Ca2SrO3 (No. 71)
functional: r²SCAN
ρ_calc: 4.00 g/cm3
E_hull (compound itself excluded from the hull): 30 meV per atom
energy of cohesion: 5.52 eV per atom

AlTiSi (No. 63)
functional: r²SCAN
ρ_calc: 3.83 g/cm3
E_hull (compound itself excluded from the hull): 55 meV per atom
energy of cohesion: 4.82 eV per atom
DOS at EF: 0.37 per eV per atom

Fe5Cu2Li5O12 (No. 5)
functional: r2SCAN+U
ρ_calc: 4.74 g/cm3
E_hull (compound itself excluded from the hull): 36 meV per atom

LaFeSi (P4/nmm)
functional: GGA-PBEsol
ρ_calc: 6.43 g/cm3
E_hull (compound itself excluded from the hull): -63 meV per atom
DOS at EF: 0.94 per eV per atom